Compound & Symmetry & System & Method & Remark & Total spin magnetic moment of the cell [μB] & Largest atomic spin magnetic moment [μB] \\
\hline
scheelite HfGeO$_4$ & - & As-for-Ge substitution, 25% As & AM05 & - & 0.999 & 0.258 \\
Na5PuO6 & C2/m & neutral V_Na defect (site 2 of 3), 36-atom simulation cell & r2SCAN meta-GGA & - & 4 & 1.186 \\
Y2ZnMnO6 & C2/m & Sb substituting for Mn, 1 in 4 & r²SCAN+rVV10 & - & 10 & 3.382 \\
Ga$_3$As$_2$Sb & R3, rhombohedral & neutral vacant Ga site (site 4 of 4), 24-atom cell & AM05 & doubtful: the moment doesn't fit the electron count, so bands are partly filled on this k-mesh & 0.773 & 0.119 \\